{"compound": "O-deficient site (V_O) with added N close to the a-HfO2/a-InGaZn4O7 interface", "system": "at a depth of 0.2 Å in amorphous HfO2 from interface 1", "method": "DFT-HSE06", "remark": "one site in one model", "net spin moment (charge state -1) [μB]": 0.00, "length of the N atom's shortest bond, to Zn (charge state -1) [Å]": 1.955, "intrinsic atomic orbital (IAO) charge of the N atom (charge state -1) [e]": -1.14}
{"compound": "isolated Mg⁰–Pb⁰ atom pair", "system": "lowest-lying state found, rV(r)/(Z_1Z_2) in atomic units", "method": "scalar-relativistic r2SCAN", "remark": "not checked against measurements; lacks spin-orbit coupling, which matters here", "screening function (1.6 Å apart)": 0.00137, "screening function (1.8 Å apart)": 0.000698, "screening function (2 Å apart)": 0.000287, "screening function (2.2 Å apart)": 3.92e-05, "screening function (2.4 Å apart)": -0.000103, "screening function (2.6 Å apart)": -0.000176}
{"compound": "an isolated pair of neutral Kr and Cd atoms", "system": "lowest electronic state found, classical scattering by the repulsive part of the potential, by centre-of-mass energy", "method": "scalar-relativistic CCSD(T)", "remark": "not checked against measurements", "momentum-transfer cross section (at 100 eV) [Å²]": 4.94, "momentum-transfer cross section (at 300 eV) [Å²]": 3.10, "momentum-transfer cross section (at 1000 eV) [Å²]": 1.75, "momentum-transfer cross section (at 3000 eV) [Å²]": 0.908}
{"compound": "pseudomorphic Ag on Zn(0001)", "method": "r2SCAN+rVV10", "biaxial misfit strain (positive if stretched) (against its own fcc (111)) [%]": -10.0}
{"compound": "TaCl5 adsorption complex on clean Ru(0001)", "system": "molecularly adsorbed at 0.99 per nm²", "method": "r2SCAN+rVV10", "deformation energy of the surface [eV]": 0.33, "deformation energy of the adsorbate [eV]": 2.61, "interaction energy of the deformed adsorbate and surface [eV]": -7.01, "nonlocal dispersion term of the adsorption energy [eV]": -0.97, "zero-point energy change on adsorption [eV]": 0.01, "highest harmonic wavenumber of the adsorbate [cm-1]": 337}
{"compound": "amorphous ZrO2 on amorphous Al2O3", "system": "model's 19 Al atoms bonded to four O in the amorphous Al2O3 in a stack", "method": "PBEsol on HSE06 geometries", "remark": "atoms' shifts narrowly missed their lab check; one small model of the interface; the frozen core made Al's shifts 12% off in test molecules", "mean initial-state Al 2p binding-energy shift (relative to the mean line inside the amorphous Al2O3) [eV]": -0.06, "lowest initial-state Al 2p binding-energy shift (relative to the mean line inside the amorphous Al2O3) [eV]": -0.42, "highest initial-state Al 2p binding-energy shift (relative to the mean line inside the amorphous Al2O3) [eV]": 0.30}
{"compound": "the gas-phase dissociative ionization e⁻ + SiHEt → SiH + C2H5⁺ + 2 e⁻", "method": "r2SCAN-D4//ωB97X-D3(BJ)", "remark": "not checked against measurements", "thermochemical threshold energy at 0 K [eV]": 11.02}
{"compound": "Cu3Pt9B5", "space_group": "P-62m", "method": "DFT-r2SCAN", "lattice constant a [Å]": 9.021, "lattice constant c [Å]": 2.968}
{"compound": "gaseous RhOBr⁻", "system": "quartet, anion of: bromooxorhodium", "method": "ωB97X-D3(BJ)", "harmonic wavenumber (mode 1 of 4 in ascending order) [cm-1]": 107, "harmonic wavenumber (mode 2 of 4 in ascending order) [cm-1]": 108, "harmonic wavenumber (mode 3 of 4 in ascending order) [cm-1]": 210, "harmonic wavenumber (mode 4 of 4 in ascending order) [cm-1]": 854}
{"compound": "MgCd", "space_group": "Pmma", "system": "r2SCAN structure, axes b < a < c", "method": "r2SCAN with spin–orbit coupling + Boltzmann transport with a constant relaxation time", "remark": "the same calculation in r2SCAN missed its lab check on Hall coefficients for a constant mean free path", "ordinary weak-field Hall coefficient at 295 K (negative if electron-like) (field along a) [×10⁻¹⁰ m³/C]": 0.344, "ordinary weak-field Hall coefficient at 295 K (negative if electron-like) (field along b) [×10⁻¹⁰ m³/C]": 0.880, "ordinary weak-field Hall coefficient at 295 K (negative if electron-like) (field along c) [×10⁻¹⁰ m³/C]": 1.94, "ordinary weak-field Hall coefficient at 295 K (negative if electron-like) (averaged over directions) [×10⁻¹⁰ m³/C]": 1.06}
{"compound": "amorphous InGaZnO4 cooled from the melt at 3 K/ps", "system": "Ga atom (bonded to 4 O at 1.83 to 1.88 Å), quenched structure 2, no defects", "method": "DFT-r2SCAN", "remark": "such values missed their lab check; a learned potential made the glass", "quadrupole coupling C_Q of ⁷¹Ga [MHz]": 22.9, "field-gradient asymmetry η": 0.16}
{"compound": "alpha-cristobalite SiO2 (101) surface, single silanol coverage 4.9 /nm²", "system": "reaction O-GaMe2* → O-Ga(CH2)* + CH4 (hydrogen transfer between ligands; following O-H* + GaMe3 → O-GaMe2* + CH4; the grafted Ga is bonded to one O and one OH of the surface), 1.63 nm² slab cell", "method": "transition-state theory on r2SCAN+rVV10", "remark": "not checked against measurements; a lower path may exist", "log10 of the rate constant of crossing the barrier in s⁻¹ (100 °C)": -34.7, "log10 of the rate constant of crossing the barrier in s⁻¹ (200 °C)": -24.5, "log10 of the rate constant of crossing the barrier in s⁻¹ (300 °C)": -17.9, "log10 of the rate constant of crossing the barrier in s⁻¹ (400 °C)": -13.2}
{"compound": "uncovered TiN(100) compared with amorphous SiO2 having an OH density of 4.1 nm⁻²", "system": "initial uptake of tricarbonyl(trimethylenemethane)ruthenium after the inhibitor butyl(dimethylamino)dimethylsilane (100 Pa; a layer with a one-molecule gap in each cell wherever it stays), precursor partial pressure 10 Pa", "method": "transition-state theory on optB88-vdW//r2SCAN+rVV10 (no better than guessing on published processes)", "remark": "r2SCAN+rVV10 missed its lab check on sticking probabilities; first steps on ideal surfaces, not a film's selectivity; one patch of a glass that a learned potential made; the limits are for a further step that takes 1 s or no time; the reference surface relaxed to a lower form; the slab has a lower form; this approach missed its lab check on selectivity; uptake on SiO2 is rough", "lower limit of log10 of the uptake rate on TiN(100) over that on SiO2 (150 °C)": 8.3, "lower limit of log10 of the uptake rate on TiN(100) over that on SiO2 (250 °C)": 4.3, "lower limit of log10 of the uptake rate on TiN(100) over that on SiO2 (350 °C)": 1.7, "upper limit of log10 of the uptake rate on TiN(100) over that on SiO2 (150 °C)": 10.1, "upper limit of log10 of the uptake rate on TiN(100) over that on SiO2 (250 °C)": 10.6, "upper limit of log10 of the uptake rate on TiN(100) over that on SiO2 (350 °C)": 10.8}
{"compound": "isolated P⁰–W⁰ atom pair", "system": "lowest-energy spin-unrestricted solution found", "method": "scalar-relativistic CCSD(T)", "remark": "unlike r2SCAN's", "net number of unpaired spins (1.2 Å apart)": 3, "net number of unpaired spins (1.3 Å apart)": 3, "net number of unpaired spins (1.6 Å apart)": 1}
{"compound": "bare Mo(110) slab", "system": "reaction Hthd → C11H19O2* + H* (by C-H scission; Hthd = 2,2,6,6-tetramethyl-3,5-heptanedione (enol)), lateral cell area: 1.54 nm²", "method": "r2SCAN+rVV10", "remark": "this method missed its lab check on barriers", "activation barrier (from the adsorbed state) [eV]": 0.72, "transition-state energy (relative to the separated reactants) [eV]": -2.43}
{"compound": "the reaction CH3Cl* → CH3* + Cl* on Rh(111)", "method": "rev-vdW-DF2", "C-Cl distance in the transition state (breaking bond) [Å]": 2.41, "magnitude of the transition state's imaginary frequency (rigid slab) [cm-1]": 364, "net Bader charge on the adsorbate in the transition state [e]": -0.19, "zero-point correction to the forward barrier [eV]": -0.11}